1. P21/c LaVO4(001) on P-3m1 ZrSe2(0001): r2SCAN+rVV10 W_sep 0.32 J m-2, minimum interfacial distance 2.94 angstrom, dipole potential step across the interface 0.14 eV
2. amorphous SiO2/largely crystalline HfO2 with an oxide layer of 75% Ga and 25% Eu: r2SCAN (remark: a learned potential made the glass) Vth shift -0.096 V, thickness increase 2.223 angstrom, energy per cation relative to the crystalline oxide 0.142 eV
3. P6_3/mmc Ta2GaC(0001)/P-3m1 praseodymium oxysulfide (0001): r2SCAN+rVV10 minimum interfacial distance 2.10 angstrom, dipole potential step across the interface 2.73 eV
4. I-42d MgGeP2(100) on I-42d SiO2(110): r2SCAN+rVV10 with HSE06 band edges valence band step from the substrate to the film 3.76 eV, conduction band step from the substrate to the film -1.98 eV
5. F-43m cadmium selenide (110) on a F-43m ScNiSb(110) substrate: r2SCAN+rVV10 with HSE06 band edges valence band step from the substrate to the film -1.77 eV, conduction band step from the substrate to the film -0.74 eV
6. I4/mmm indium(101)/Fd-3m zinc ferrite (111): r2SCAN+rVV10 minimum interfacial distance 2.14 angstrom, dipole potential step across the interface -1.20 eV
7. P63/mmc CuS(0001) on Cmcm Ta3N5(001): r2SCAN+rVV10 minimum interfacial distance 1.96 angstrom, dipole potential step across the interface 1.80 eV
8. gallium antimonide (001) contacted by dimolybdenum nitride: r2SCAN interfacial energy σ 0.93 J m-2
9. WSi2(110)/Si(001) junction with La replacing W at the interface, 1.12×10¹⁴ cm⁻²: r2SCAN (remark: another sort of site lies lower; an idealized interface; this method failed its lab check) relative energy when substituting for Si in the first WSi2 atomic layer (main interface site = 0) -1.00 eV, E(Si site, 1st atomic layer of Si) − E(main interface site) -1.10 eV, site preference energy for W substitution in the interface, measured from the main interface site 0.00 eV, substitutional impurity energy on the tungsten site in the second atomic plane of WSi2, referenced to the principal interface site 0.47 eV, energy for W-site substitution in the WSi2 interior with respect to the main interfacial site 5.84 eV, energy for Si-site substitution in the WSi2 interior with respect to the main interfacial site 5.90 eV
10. Im-3m tantalum(110)/P-3m1 GST(0001): r2SCAN+rVV10 (remark: this method failed a lab check: work of separation) W_sep 2.49 J m-2
11. R-3m bismuth selenide (0001)/P4/nmm lanthanum oxyfluoride (101): r2SCAN+rVV10 W_sep 0.37 J m-2, minimum interfacial distance 3.29 angstrom, dipole potential step across the interface 0.07 eV
12. I4/m Ti5Te4(110)/Cmc2_1 Zn2PN3(100): r2SCAN+rVV10 minimum interfacial distance 2.10 angstrom, dipole potential step across the interface 0.01 eV
13. P6_3/mmc cadmium(0001)/Pca2_1 hafnium oxide (100): r2SCAN+rVV10 minimum interfacial distance 2.47 angstrom, dipole potential step across the interface 0.03 eV
14. crystalline VZrC2/a-Al2O3, interfacial oxygen 7 nm⁻²: r2SCAN (remark: a learned potential made the glass) work function of the metal surface exposed by separating the interface 4.782 eV
15. Pm-3m YMg(100)/P6_3/mmc lithium niobite (0001): r2SCAN+rVV10 with HSE06 band edges (remark: this method failed a lab check: a barrier's change between two metals on one substrate) Schottky barrier height for electrons 0.75 eV, Schottky barrier height for holes 1.61 eV
16. interstitial Cu at the C49-TiSi2(021)/Si(110) interface, 1.19×10¹⁴ cm⁻²: r2SCAN (remark: another sort of site lies lower; the contact is strongly strained; an idealized interface; this method failed its lab check) E_seg (from bulk Si) -1.94 eV, interface segregation energy relative to bulk C49-TiSi2 -1.46 eV, ΔE_part = E(in C49-TiSi2) − E(in Si) -0.47 eV